Simulation summary

a Pca2_1 ZrO2 (001) slab in vacuum (6 cation layers) (c is the polar axis, 2 O per 27 Å² exchanged for F on each surface (2 F per O), faces assigned from the as-cleaved polarization) was studied in LDA on r²SCAN+rVV10 geometries (remark: not checked against measurements; the film left that phase as it relaxed, and what it became depends on the search; rough, as the bare film leaves this phase), where its energy change from the bare film (per O replaced by 2 F, taking up HF and giving off H2O, negative if favorable) equals -2.920 eV.

Within r²SCAN on r²SCAN+rVV10 geometries, a Pca2_1 HfO2 (011) slab in vacuum (8 cation layers) (in-plane lattice biaxially strained by -1.5%, c is the polar axis, negative face decorated with H⁺ and positive face with OH⁻, each at 1 per 36 Å²) (remark: not checked against measurements; rough, as the bare film leaves this phase) is found to have an energy change from the bare film (per pair of charges put on the faces, taking up H2O, negative if favorable) of -1.036 eV.

Within LDA on r²SCAN+rVV10 geometries, a free-standing (001) film of 6 cation layers cut from polar orthorhombic (Pca21) Hf0.5Zr0.5O2 (polar axis c, Hf and Zr in alternate planes, 1×2 cell, with 1 × (O²⁻ added on the positive face and O²⁻ taken off on the negative face) per 53 Å² cell) (remark: not checked against measurements; it may have no barrier to the lower form; rough, as the bare film leaves this phase; only metastable) is found to have an energy change from the bare film (per pair of charges put on the faces, negative if favorable) of 1.486 eV.

Within r²SCAN+rVV10, a free-standing (101) film of 4 cation layers cut from anatase (I41/amd) TiO2 (2×1 cell, with 1 NH3 taken up on each face per 39 Å² cell) is found to have an energy change from the bare film (per NH3 taken up, negative if favorable) of -1.200 eV.